Computed values

[GGA-PBEsol] magnesium peroxide (Pa3̄), (110) surface plane, 6.8 Å thick: CBM depth below vacuum = 2.7 eV
[GGA-PBEsol] Ti3Cu2O (P4132): density of electronic states g(E) within roughly 0.4 eV on either side of the Fermi level = 0.921 states/eV per atom
[r2SCAN+D3(BJ)-ATM] Ca4 Sr3 Zn1 (P4/mmm), point defect Ca_Sr⁰ (site 1 of 2), 32 atoms per supercell, pure elements as reference: formation energy E_f = 0.0 eV
[GGA-PBEsol] Mg2CuNiGe2 (Ibam), (010) surface, 18.5 Å film: electron work function = 3.8 eV